DFT results

CrPd3Au2 (No. 10), substitutional Fe impurity at the Cr site, 1 in 4 by PBEsol → cell length a 3.975 Å, lattice constant b 3.841 Å, lattice parameter c 6.265 Å, mean distance between the dopant and its 12 nearest neighbours 2.746 Å, volume change per atom -0.313 %
MgZn3V2O8 (R-3m) by r2SCAN → volume per atom 10.5 Å³/atom
Ca4Cu3Zn (No. 25), neutral interstitial Cu, 32-atom cell by r2SCAN → near-Fermi-level density of states (DOS, window half-width ≈ 0.4 eV) 0.563 states/eV per atom
RbMgBi (P4/nmm) by SevenNet-0 (machine-learned potential) → G_Hill 10.14 GPa, VRH-averaged elastic modulus E 25.73 GPa, elastic stiffness constant C11 45.10 GPa, elastic stiffness constant C12 11.89 GPa, elastic stiffness constant C13 12.13 GPa, elastic stiffness constant C33 18.88 GPa